Within Meep, on r2SCAN+U with the gap of HSE06, Na₂FeF₅ (#15) (gap: HSE06, wavelength: 203, period: 105, width: 32, height: 158) is found to have an ER of the wire-grid polarizer (WGP) at 203 nm of 3.8 dB and a transmission of the wire grid at 203 nm of 73 %.